Calculated properties

When Mg6SnO8 in Fm-3m is calculated with HSE, the calculated largest gap near E_F is 5.614 eV and the calculated energy gap between occupied and unoccupied states is 5.614 eV.

We ran vdW-DF3-opt1 on a Cd(Zn) center (site 1 of 3) in RhPd4Zn5 in P4/mmm (1 in 20) (remark: doubtful: it includes the strain energy of another functional's geometry) and found that its substitutional energy is 0.63 eV.